Task: estimate the PBEsol ΔSCF on r2SCAN+rVV10 geometries result for a surface Hf atom (bonded to 6 O, and to Br of the adsorbate; 1.7 Å below the adsorbate-free surface's top heavy atom; one of 2 alike) beside the adsorbed product of the step O-H* + HfBr4 → O-HfBr3* + HBr on hydroxylated monoclinic HfO2(-111), with 2.3 terminal OH and 2.3 bridging OH per nm² (coverage 0.76 per nm²) (remark: its lab check passed, but had no case like this; the product may have lower forms; less sure for a transition metal in a compound).
Answer: core-level Hf 4f7/2 binding-energy shift (relative to the substrate's own line) 0.08 eV